ZnSnO2 in P21/m was studied in PBE+D3(BJ), where its mean electron mass equals 0.39 electron masses.